Formula, System, Functional, Remark, Shortest bond length W-O [Å], Longest bond length W-O [Å], Shortest bond length W-W [Å], Longest bond length W-W [Å], Bond length W-O (to the adsorbate) [Å]
"W(110), with half a layer of O in threefold hollows (2×1)", "surface W atom (bonded to 2 O and 10 W, and to O of the adsorbate; 1.1 Å below the adsorbate-free surface's top heavy atom) beside the adsorbed product of the step H2O → OH* + H* (H2O dissociates at a bond to H), coverage 0.88 per nm²", r2SCAN+rVV10, the product may have lower forms, 2.03, 2.09, 2.69, 3.19, 2.27